Simulation summary

We ran B2GP-PLYP-D3(BJ)//ωB97X-D3(BJ) on the gas-phase dissociation Ru(cod) → Ru + cod (cod: 1,5-cyclooctadiene) (remark: not checked against measurements; an atom's spin-orbit lowering may be too small) and found that its BDE(0 K) is 3.42 eV. When an O atom (bonded to 1 In and 2 Ga; 3.81 Å from the defect) at an O vacancy holding two H (charge 0; as one H on metal and a hydroxyl; the missing O was bonded to 3 In; nearest metals In at 2.0 Å, In at 2.1 Å, In at 2.3 Å, Zn at 3.0 Å and Zn at 3.2 Å) in amorphous InGaZnO$_{4}$ (a-InGaZnO$_{4}$) is calculated with r2SCAN (remark: such values missed their lab check; a learned potential made the glass; it may ionize in a larger cell; includes a lasting rearrangement of the glass), the electric quadrupole coupling constant C_Q of the O-17 nucleus is 5.72 MHz and the electric-field-gradient (EFG) asymmetry η is 0.24.